First-principles data

reaction Ir(MeCp)(chd)* → Ir(chd)* + (MeCp)* on Ir(111) precovered with 3.7 NH per nm², 1.61 nm² cell, chd: 1,3-cyclohexadiene
functional: harmonic transition-state theory on optB88-vdW//rev-vdW-DF2
remark: the same calculation in rev-vdW-DF2 missed its lab check on clean surfaces' barriers; the search may have missed a lower arrangement of the layer; any barrier to entering the layer is left out; DFT didn't follow the whole path; may be too fast, as any rise to the separated fragments isn't counted
log10 of the reactive sticking coefficient at 300 °C, neglecting site blocking by the layer: -4.4

alpha-quartz silicon(IV) oxide, oxygen vacancy defect complexed with a sulfur substitutional on oxygen (Vac_{O}–S_{O}), net spin 1 μB at charge -1 and 0 μB at charge -2, in a metastable form at charge -1
functional: r2SCAN meta-GGA
remark: the same atoms are lower as another defect; it has rearranged away from the named sites; one vibration describes it poorly; from an extrapolated curve; such values missed their lab check
electron–phonon coupling strength (Huang–Rhys factor) in charge state -2, from the geometry of charge state -1: 70

SiICH₃(ads) → SiCH₃(ads) + I(ads) on the Mo(110) surface
functional: harmonic transition-state theory on rev-vdW-DF2
remark: this method missed its lab check on barriers; no saddle, as the path falls straight to the products; a reactant or product has no intact minimum
common logarithm of the rate constant of the back reaction in s⁻¹ per site, at 300 °C and unit coverages: -0.1

amorphous InGaZnO_x (In/Ga/Zn molar ratio 3/1/1), O atom (bonded to 4 In; 3.77 Å from the defect) at an O vacancy (charge 0; the missing O was bonded to 3 In; nearest metals In at 1.7 Å, In at 2.0 Å, In at 2.6 Å, Zn at 3.3 Å and In at 3.6 Å)
functional: r2SCAN meta-GGA
remark: not checked against measurements; a learned potential made the glass; with the core hole its sign may differ
initial-state O 1s core-level binding energy shift relative to the O average in the defect-free film: 0.35 eV
initial-state oxygen 1s core-electron binding energy minus that of the same atom without the defect: -0.14 eV

the aqueous cleavage of the Ge-Sn bond of GeF3-SnH3 (a cluster model of GeSn) by HF, 3 further explicit waters, etchant at 1 mol/L, a second alternative to the lowest path found, associative path
functional: LC-ωPBE-D3(BJ)/SMD//B3LYP-D4
remark: this method missed its lab check
ΔG‡(25 °C, largest rise from reactants or any earlier minimum): 209.3 kJ mol⁻¹

gas-phase electron-impact dissociative ionization e + Fe(CO)(NO) → Fe(CO)⁺ + NO + 2e
functional: r2SCAN-D4//ωB97X-D3(BJ)
remark: not checked against measurements
minimum energy thermochemically required for the reaction at 0 K: 9.85 eV

orthorhombic Pca2₁ Hf0.5Zr0.5O2, clamped to the polar phase's (111) plane at -1% biaxial strain, in its own lowest orientation, one quasi-random Hf16Zr16O64 cell
functional: r2SCAN+rVV10
mean Hf charge state from Bader partitioning, positive for electron loss: 2.73 e
mean Zr charge state from Bader partitioning, positive for electron loss: 2.69 e
mean O charge state from Bader partitioning, positive for electron loss: -1.35 e

amorphous indium gallium oxide (In:Ga = 2:1 in atomic ratio) with interstitial hydrogen, 180-atom sample no. 2, Fermi level at the conduction band minimum, against ½H2
functional: HSE06 hybrid DFT
remark: a learned potential made the glass; not checked against measurements
defect formation energy at the lowest-energy site, q = +1: -1.08 eV
lowest formation energy over sites at charge -1, considering only hydride configurations at -1: 1.12 eV

the gas-phase dissociation SiH3(NEt2)⁺ → SiH3⁺ + NEt2
functional: ωB97M-V//ωB97X-D3(BJ)
remark: not checked against measurements
D(0 K): 3.90 eV

monoclinic hafnium(IV) oxide, silver substitutional on hafnium (Ag_{Hf})
functional: r2SCAN meta-GGA
remark: the spin is unsure
μ_Ag in the PAW sphere at defect charge state q = -2: 0.47 μ_B

(Zn, W) co-doped rutile TiO2 with 1 Zn and 1 W on Ti sites in 8 formula units, lowest arrangement found, stress-free, space group P1, the ideal rutile cell's axes a ≤ b
functional: DFT (PBEsol)
remark: not checked against measurements; functionals give different space groups
lattice parameter a: 4.625 Å
b lattice parameter: 4.625 Å
lattice parameter c: 2.966 Å
volume per formula unit: 31.72 Å^3
maximum absolute deviation of the lattice angles α, β, γ from 90°: 0.9 °

the reaction Mo(NH2)Br* → Mo(HBr)(NH)* on Mo/N-terminated β-Mo2N(001)
functional: harmonic transition-state theory on rev-vdW-DF2
remark: this method missed its lab check on barriers; the program warned about an electronic state; only an estimate, as no saddle converged
decadic logarithm of the forward rate coefficient in s⁻¹ at 200 °C: -13.3
decadic logarithm of the forward rate coefficient in s⁻¹ at 300 °C: -8.4
decadic logarithm of the forward rate coefficient in s⁻¹ at 400 °C: -4.9

the gas-phase reaction MnCp(CO)2(SMe2) → MnCp(CO)2 + Me2S
functional: a collision-limit estimate on r2SCAN-D4//PBE0-D3(BJ)
remark: not checked against measurements; a ground state's spin is unsure
maximum possible log10 k∞ at 200 °C, k∞ in s⁻¹: 3.4
maximum possible log10 k∞ at 300 °C, k∞ in s⁻¹: 6.3
maximum possible log10 k∞ at 400 °C, k∞ in s⁻¹: 8.3

hafnium metal (Hf) (space group P63/mmc), N trapped at a vacancy, vacancies in equilibrium, under 1 bar each of NH3 and H2, if no compound forms
functional: PBEsol on rescaled r2SCAN geometries
remark: not checked against measurements; a site further from the vacancy may bind it more; beyond the dilute limit, so only a formal value
log10 of the nitrogen solubility (atoms per host atom) at 100 °C: 6.6
log10 of the nitrogen solubility (atoms per host atom) at 400 °C: 4.6
log10 of the nitrogen solubility (atoms per host atom) at 800 °C: 3.9

β-Si3N4(0001) with 6.0 NH2/nm² and 6.0 NH/nm², band of the wag of NH2 bonded to Si (3 modes per cell), 1.5 nm² cell
functional: r2SCAN+rVV10
remark: such values missed their lab check in r2SCAN+rVV10; less sure, as it couples to atoms that were held
intensity-weighted mean harmonic frequency: 543 cm-1
harmonic frequency with H replaced by D: 459 cm-1

amorphous organosilicate dielectric (SiCOH) averaging 0.67 methyl groups per silicon atom (simulated as Si27C18O45H54), reaction Si-O + CH3OH → Si-OCH3 + H-O of one molecule with one Si-O bond, at one 1.62 Å bond picked as typical, with the attacked Si bonded to 3 O and 1 C, and the leaving O to 2 Si at an angle of 150° to the bond
functional: transition-state theory on r2SCAN+rVV10
remark: not checked against measurements; the glass is a bond-switching model; no tunnelling or back reaction
log₁₀(k_0/s⁻¹) at 900 °C, with the zero-point term absorbed into the prefactor k_0: 11.4

amorphous InGaZnO_x (In/Ga/Zn molar ratio 2/3/1), O atom (neighbours Zn at 1.93 Å (which has 4 O), In at 2.09 Å (5 O), In at 2.23 Å (6 O); H at 2.02 Å; 2.02 Å from the defect) with the most spin in its sphere at interstitial H (charge 0; as H on metal; nearest metals Zn at 1.8 Å, Ga at 2.2 Å, In at 2.5 Å, Ga at 3.2 Å and Ga at 3.4 Å)
functional: LAK on r2SCAN geometries
remark: a learned potential made the glass; the structure isn't a minimum in HSE06; this form is never the stable one in HSE06
¹⁷O a_iso: -93.0 MHz
smallest-magnitude principal value of the ¹⁷O hyperfine tensor: -38.0 MHz
intermediate-magnitude ¹⁷O A-tensor principal component: -41.0 MHz
principal ¹⁷O hyperfine coupling constant of largest magnitude: -200 MHz

PCl3 adsorbed on bare Ge(100), with buckled dimers (p(2×2)), coverage 0.78 per nm², reacted: split into PCl2 (on Ge) and Cl (on Ge), 1 P-Cl bond opened
functional: ωB97M-V//r2SCAN+rVV10
remark: the same calculation in r2SCAN+rVV10 missed its lab check; other products may be lower
adsorption energy with surface reaction, referenced to the gas-phase molecule (exothermic negative): -2.55 eV

monoclinic (P21/c) HfO2 with Y on 18.8% of the cation sites and compensating vacancies on 4.69% of the O sites, stress-free, one quasi-random Hf26Y6O61 cell
functional: r2SCAN+rVV10
shortest pseudocubic lattice parameter: 5.171 Å
pseudocubic lattice parameter b_pc, with a_pc ≤ b_pc ≤ c_pc: 5.199 Å
long-axis lattice parameter of the pseudocubic cell: 5.311 Å

reaction Al(C2H5)2(acac)* → Al(C2H5)(acac)* + C2H5* on Al/Sc-terminated Al3Sc(111), acac: acetylacetonate
functional: optB88-vdW//rev-vdW-DF2
remark: this method puts whole depositions too far uphill
ΔE_rxn (species adsorbed separately): -0.19 eV

gaseous Ru(CO)4(OH2), name: aquatetracarbonylruthenium
functional: ωB97X-D3(BJ)
q_Hirshfeld(Ru): 0.19 e
minimum Hirshfeld charge on a single CO ligand: -0.14 e
Hirshfeld charge of the most positive CO ligand: -0.05 e
Hirshfeld charge on the aqua ligand: 0.22 e

gallium monophosphide (GaP), tantalum substitutional on gallium (Ta_{Ga}), neutral, 2 unpaired electrons, 1e20 defects/cm³, 300 K, relaxation-time approximation
functional: HSE06 (partly with r2SCAN force constants) + T-matrix and Boltzmann transport
remark: the same calculation in r2SCAN missed its lab check; leaves out scattering by the defect's spin or reorientation; from a small supercell, whose images affect the defect strongly
vibrational frequency below which modes carry 50% of the phonon heat flux: 1.4 THz
phonon mean free path Λ corresponding to a normalized cumulative thermal conductivity of 50%: 450 nm

(332)[1-10] symmetric tilt grain boundary in C11b MoSi2
functional: r2SCAN meta-GGA
remark: not checked against measurements
grain boundary formation energy: 1.842 J/m²
interfacial excess volume per unit area: 0.21 Å

dissociative attachment of an electron to an isolated Ga(C3H5) molecule to give the allyl anion and atomic gallium
functional: CCSD(T)//ωB97X-D3(BJ)
remark: not checked against measurements
minimum energy thermochemically required for the reaction at 0 K: 1.80 eV